DFT results

* yttrium platinum zinc boride Y₂Pt₆ZnB [R3̄m]: r2SCAN reflectance (450 nm) 57 %, reflectance (550 nm) 53 %, reflectance (633 nm) 53 %, reflectance (650 nm) 52 %